DFT results

Au(111)/Sr3GaN3(0001) stack; r2SCAN+rVV10 (remark: this method failed a lab check: work of separation); work of separation 1.32 J/m²
Be3Co on amorphous ZrO2; DFT (r2SCAN) (remark: a learned potential made the glass; this method failed a lab check: effective work function on HfO₂); effective work function 3.73 eV
rhombohedral Al2O3(0001)/Na2Se(111) stack; r2SCAN+rVV10; work of separation 1.81 J/m²; shortest distance across 2.32 Å; interface dipole 2.46 eV
Ir2Si(010)/CsF(110) stack; r2SCAN+rVV10 (remark: this method failed a lab check: work of separation); work of separation 0.717 J/m²
Ta on an In2AsP(001) substrate; r2SCAN with HSE06 band edges (remark: this method failed a lab check: a barrier's change between two contacts on one III–V crystal; this method failed a lab check: a barrier's change between two nitrides or other such compounds on Si or Ge); electron barrier -0.0181 eV; hole barrier 0.769 eV
HfNBr/In2Se3-oct heterobilayer; r2SCAN+rVV10 with HSE06 band edges (remark: this method failed a lab check: barrier for holes); hole barrier from the lower sheet into the upper 0.130 eV
Sc5Si3(10-10)/CoGe2(201) stack; r2SCAN+rVV10; work of separation 2.88 J/m²; shortest distance across 2.42 Å; contact potential -1.74 eV
P6222 NbGe2(10-11) on P63/mmc Ru(0001), fit 4; r2SCAN+rVV10; work of separation 3.74 J/m²; shortest distance across 2.36 Å; contact potential -0.613 eV